Computed values

* cubic PbS(100) deposited on SiC(110) [F$\bar{4}$3m]: r2SCAN+rVV10 W$_{sep}$ 1.28 J/m^2, minimum distance across the interface d$_{min}$ 1.85 Å, potential step due to the interface dipole -1.27 eV
* tetragonal IrO$_{2}$(110) deposited on tetragonal MnGa(001): r2SCAN+rVV10 W$_{sep}$ 3.85 J/m^2, minimum distance across the interface d$_{min}$ 1.86 Å